## low-density amorphous InGaZnO₄ (4.75 g/cm³), In atom (neighbours O at 2.02, 2.11, 2.16 and 2.30 Å; H at 2.37 Å; nearest metal Zn at 2.80 Å; 2.32 Å from the defect) at an O vacancy holding one H (charge 0; as H on metal; the missing O was bonded to 3 In; nearest metals In at 2.2 Å, In at 2.3 Å, In at 2.4 Å, Zn at 3.2 Å and In at 3.7 Å)
HSE06 on r2SCAN geometries results
remark: a learned potential made the glass; it may ionize in a larger cell; this form is never the stable one in HSE06
atomic s spin population ρs in the PAW sphere: 0.021 electrons
α minus β p-electron population in the atom's PAW sphere: 0.024 electrons
d-orbital spin population in the atom's PAW sphere: 0.017 electrons

## orthorhombic disilicon dinitride oxide (Si₂N₂O) in Cmc2₁, O_N–B_Si pair, charge +1, spin 1/2, about C1 symmetry, nucleus: N with 1 B at 1.55 Å and 2 Si at 1.82 to 1.84 Å, with the most spin
HSE06 hybrid DFT results
isotropic hyperfine parameter A_iso of ¹⁴N: 31.7 MHz
¹⁴N dipolar HFCC A_dip (A∥ = A_iso + 2A_dip): 38.7 MHz
e²Qq/h (¹⁴N): 3.72 MHz
quadrupole asymmetry parameter: 0.30
atomic spin population (Voronoi partitioning): 0.796 electrons
s contribution to the site's PAW-sphere spin magnetisation: 0.021 electrons

## bare GaSb(110), reaction As4(g) → As4* (adsorption of a growth species), 1.58 nm² supercell
rev-vdW-DF2//r2SCAN+rVV10 results
remark: not checked against measurements
energy of the adsorbed system relative to the separated surface and adsorbate: -0.71 eV

## hydroxylated monoclinic HfO2(-111), with 2.3 terminal OH and 2.3 bridging OH per nm², reaction O-H* + ZrI4 → O-ZrI3* + HI (first ligand exchange), 1.31 nm² cell
r2SCAN+rVV10 results
remark: other bonds change too
final length of the Zr-O bond formed in the reaction: 1.97 Å

## amorphous In-Ga-Zn oxide (In:Ga:Zn = 1:3:6), Zn atom (bonded to 4 O at 1.90 to 2.08 Å), defect-free, quenched sample 5
HSE06 on r2SCAN geometries results
remark: such values missed their lab check; a learned potential made the glass
⁶⁷Zn NMR quadrupolar coupling parameter C_Q: -23.7 MHz

## reaction ZrCpCl3* + Al* → ZrCpCl2* + AlCl* on Al-terminated D023-ZrAl3(110)
rev-vdW-DF2 results
remark: this method puts whole depositions too far uphill
ΔrE for separately adsorbed species: -0.16 eV

## tetragonal Ru₂Al₃ intermetallic in I4/mmm, point defect Y_Al, lowest of the nonequivalent sites, elemental-reference or zero-vacancy-energy bounds for the rich limits, equilibrium with other compounds disregarded
r2SCAN meta-GGA results
remark: not checked against measurements
solution energy of Y under Ru-rich conditions, relative to bulk Y: 0.32 eV
solution energy of Y under Al-rich conditions, relative to bulk Y: 1.60 eV

## adsorbed CH₃ on Mo(110) with preadsorbed PF₃ at 3.6 per nm², supercell area of 1.12 nm²
optB88-vdW//rev-vdW-DF2 results
remark: the same calculation in rev-vdW-DF2 missed its lab check on clean surfaces
adsorption energy E_ads (negative = bound): -2.69 eV
adsorption energy difference from the bare surface (positive if weaker): -0.11 eV

## decomposition of O₃* to O₂* + O* over Rh(211) in the presence of coadsorbed cyclopentadienyl (Cp) at 1.7 nm⁻², supercell area of 1.78 nm²
harmonic transition-state theory on r2SCAN+rVV10//rev-vdW-DF2 results
remark: the same calculation in rev-vdW-DF2 missed its lab check on clean surfaces' barriers; the search may have missed a lower arrangement of the layer; no saddle was found on the path; the slab's lower magnetic state isn't used
log10 of the unblocked reaction probability per gas-surface encounter at 300 °C (no blocking by the layer): 0.0

## pristine (010) facet of Pnma NiSi (smallest lattice constant b), C atom (bonded to 2 H, N and C; one of 4 alike) of intact adsorbed Hf(NEtMe)4, surface concentration Γ = 0.44 nm⁻²
r2SCAN+rVV10 results
remark: the thin slab distorts; the surface is metastable, as it has a lower form
d_min(C–H): 1.08 Å
maximum C–H bond length: 1.10 Å
d(C–N): 1.46 Å
C–C bond length: 1.53 Å
vertical distance above the highest heavy atom of the adsorbate-free surface: 5.3 Å

## aqueous cleavage of the Si-Si bond of Si(OH)-Si at a corner of a ten-atom cage cut from silicon and capped with H, as on a (111) face (a cluster model of silicon) by water (helped by H3PO4), plus 3 explicit H2O, etchant conc. 1 M, proceeding associatively
PBE0-D3(BJ)/SMD//B3LYP-D4 results
remark: this method missed its lab check; no saddle was found, so a constrained structure stands in for it; in ωB97M-V/SMD it lies below a neighboring minimum, so is no barrier from that side
ΔG_TS2 (Si-Si breaking, T = 25 °C, relative to the free reactants): 97.6 kJ mol⁻¹

## cation-codoped polar orthorhombic HfO₂ containing Sc (9.38% of cation sites) and V (9.38% of cation sites), stress-free, single Hf₂₆Sc₃V₃O₆₄ special quasirandom structure, collective polarization reversal through the nonpolar tetragonal intermediate
DFT-LDA results
remark: the same calculation in r2SCAN+rVV10 missed its lab check; the tetragonal structure is distorted; real films switch at far lower fields
Ec (intrinsic, max. path slope, forward): 25.5 MV/cm
Ec (intrinsic, max. path slope, backward): 27.0 MV/cm

## (001)-oriented polar orthorhombic HfO₂ (space group Pca2_1) between short-circuited (111)-oriented rhodium electrodes, single-domain slab with 8 cation planes, fcc rhodium strained to fit it, atomically abrupt interfaces, polarization measured from the cubic fluorite structure
PBEsol with a finer k-mesh on r2SCAN+rVV10 geometries results
remark: the same calculation in r2SCAN+rVV10 missed its lab check; the electrode is strained by up to 5.8%; includes any change in the interface's bonding
electron barrier with polarization pointing away from the electrode minus that with it pointing toward the electrode: -0.68 eV

## Ti_Co in CoSi₂(110) (top surface layer, Co/Si-terminated)
rev-vdW-DF2 results
remark: this method missed its lab check on pure metals; reference state: metastable, as the impurity lies lower away from the site
E_seg (vs. equivalent site 3.8 Å deep, negative when this site is preferred): -1.62 eV

## substitutional Sb at the Ti site 3.1 Å below the Si/Ti-terminated TiSi(210) surface, a > c > b
rev-vdW-DF2 results
signed vertical distance of Sb above the clean slab's top atoms: -2.46 Å
off-center displacement of Sb: 0.70 Å
Sb–Si nearest-neighbour distance: 2.68 Å
Sb–Ti nearest-neighbour distance: 2.71 Å
Bader charge on Sb: -0.24 e
maximum displacement of the host atoms: 0.84 Å

## cubic zirconium(III) nitride (ZrN) in Fm-3m, isotropic in-plane tensile strain, (110) orientation, out-of-plane lattice spacing optimized
r2SCAN meta-GGA results
remark: past the first instability in r2SCAN
elastic strain energy per atom under a biaxial strain of 22%: 1211.7 meV/atom
elastic strain energy per atom under a biaxial strain of 24%: 1383.1 meV/atom
elastic strain energy per atom under a biaxial strain of 26%: 1558.0 meV/atom
elastic strain energy per atom under a biaxial strain of 28%: 1734.5 meV/atom
elastic strain energy per atom under a biaxial strain of 30%: 1910.4 meV/atom

## indium mononitride (InN), point defect C_In, off-centre C configuration, q = +1, n_def = 1 × 10^20 cm^-3, phonon–electron scattering omitted
r2SCAN + T-matrix and Boltzmann transport results
remark: this method missed its lab check on dopants that give free carriers; the defect's scattering is probably a little low
κL (⊥ c, 300 K): 23.5 W/mK
κL ∥ c at room temperature: 29.5 W/mK

## a-In-Ga-O (In:Ga = 1:1) containing an H_i defect, 180-atom supercell, sample 1
DD-PBE0 + transition-state theory with r2SCAN prefactors results
remark: a learned potential made the glass; the activation energy is too high, to judge by measurements
log10 D0 (cm²/s), q = +1, 100–400 °C: -1.2

## amorphous In-Ga-Zn oxide (In:Ga:Zn = 1:3:2), O atom (bonded to 2 Ga and 2 Zn; to 2 Ga and 1 Zn without the defect; 3.23 Å from the defect) at an O vacancy holding two H (charge 0; as two H on metals; the missing O was bonded to 1 Ga and 3 Zn; nearest metals Zn at 1.7 Å, Zn at 2.0 Å, Ga at 2.3 Å, Zn at 2.9 Å and Ga at 3.2 Å)
LAK on r2SCAN geometries results
remark: such values missed their lab check; a learned potential made the glass
¹⁷O C_Q: 3.55 MHz

## magnesium monoxide (MgO), Sc_Mg–B_Mg pair, charge -1, spin 1/2, about Cs symmetry, nucleus: Sc with 6 O at 2.05 to 2.41 Å and 1 B at 2.38 Å, part of the defect, 2.38 Å from the atom with the most spin
PBEsol on HSE06 geometries results
atomic spin population (Voronoi partitioning): 0.157 electrons

## CHF₃ on θ-TaN(0001) with a full NH layer in place of the next N layer, molecular adsorption, coverage 1.12 nm⁻²
r2SCAN+rVV10 results
remark: not checked against measurements; an idealized termination
adsorption energy (negative if bound): -0.30 eV

## trigonal ditantalum carbide (Ta₂C) in P-3m1, dissolved Fe, chemical potentials bounded by the elemental phases or spontaneous vacancy formation, competing compounds not considered
PBEsol on r2SCAN geometries results
remark: not checked against measurements
activation energy for interstitial diffusion at equilibrium under Ta-rich conditions, referenced to the most stable site: 4.40 eV
activation energy for interstitial diffusion at equilibrium under C-rich conditions, referenced to the most stable site: 5.40 eV

## Ru in place of one Ta atom 1.2 Å below the Si-terminated TaSi2(10-12) surface
rev-vdW-DF2 results
Ru–Ta nearest-neighbour distance: 3.01 Å

## monoclinic ZrO2 in P21/c, Ge on Zr's site next to Ti on Zr's site, charge -2
r2SCAN meta-GGA results
remark: such values missed their lab check
initial-state chemical shift of the oxygen 1s binding energy, referenced to the perfect lattice, for the atom with the higher value of 2 distinct kinds lying 2.9 Å from the centre of the defect: -0.19 eV
O 1s initial-state CLS (binding-energy scale, perfect-crystal reference) of one atom at a distance of 3.2 Å from the defect centre: -0.74 eV
O 1s initial-state CLS (binding-energy scale, perfect-crystal reference) of one atom at a distance of 3.6 Å from the defect centre: -0.77 eV
O 1s initial-state CLS (binding-energy scale, perfect-crystal reference) of one atom at a distance of 3.7 Å from the defect centre: -0.42 eV
O 1s initial-state CLS (binding-energy scale, perfect-crystal reference) of one atom at a distance of 3.9 Å from the defect centre: -0.31 eV
O 1s initial-state CLS (binding-energy scale, perfect-crystal reference) of one atom at a distance of 4.0 Å from the defect centre: -0.74 eV